Computed values

compound & symmetry & case & functional & calculated energy gap between occupied and unoccupied states [eV] & net spin magnetic moment per cell [μ_B] & largest local magnetic moment (spin contribution) [μ_B] \\
\hline
WCl₃Br & Immm & neutral bromine interstitial, 30-site supercell & B3PW91 & 1.162 & 0.993 & 0.392 \\